DFT results

- SrPdCu4 (space group P-6m2): r2SCAN elastic tensor component C11 138 GPa, elastic tensor component C12 70.2 GPa, elastic tensor component C13 77.5 GPa, elastic tensor component C33 187 GPa, elastic tensor component C44 43.9 GPa
- Ca2LaIn9 (space group #123): r2SCAN real part of the dielectric function at 633 nm -24, optical dielectric constant (imaginary part, 633 nm) 18